Calculations on a S3 Sr2 Zn1(210) slab [Pnma] with r2SCAN yield an ionization potential of 4.72 eV.

Calculations on double perovskite Ba₂YSbO₆ with PBEsol, at the ground state's structure yield an estimated depth of Ce³⁺'s 5d level below the conduction band of -0.59 eV.

With r2SCAN, we obtain for a L12 MgAg₃(221) slab [Pm3̄m] a surface energy of 1.03 J/m2.

Calculations on Bi1 Ca1 Rh1 [Pnma] with PBEsol yield a density of 8.65 g/cm³, an energy above competing phases of 12 meV/atom and a states at Fermi level of 0.52 per eV per atom.

Calculations on Al1 Mg3 Sr2 [P6₃/mmc] with r2SCAN yield a bulk modulus of 31 GPa.

Calculations on Hf1 O4 V1 [C2/m] with r2SCAN (remark: the magnetic order is undecided) yield a magnetic moment of 0.00 μB/atom.

Calculations on Ge2 S5 Sb2 [P3̄m1] with r2SCAN+D4 yield a formation energy of -0.18 eV/atom.

Calculations on C2 Mo2 Ti1 [C2/c] with r2SCAN yield a shear modulus of 153 GPa and a Young's modulus of 379 GPa.

With r2SCAN+U, we obtain for an InVO₄-III(011) slab a surface energy of 0.72 J/m2.

With r2SCAN, we obtain for Al1 Fe1 Ga1 [I4mm] a formation energy of -0.12 eV/atom.

Calculations on a Pt1 Sb1 Si1(112) slab [Pbca] with r2SCAN yield a surface energy of 1.24 J/m2.

With r2SCAN+rVV10, we obtain for an Au1 Cs1 Te1(001) slab [Pmma] a surface energy of 0.18 J/m2.